Computed values

Calculations on a P-on-C substitution (PC) (site 2 of 2) in 4H-SiC (1/16 substitution) with DFT (PBEsol) yield a lattice constant a of 3.116 Å, a length of lattice vector c of 10.20 Å, a mean dopant-site bond length (CN = 4) of 2.167 Å and a ΔV/V (per-atom volumes) of 3.767 %.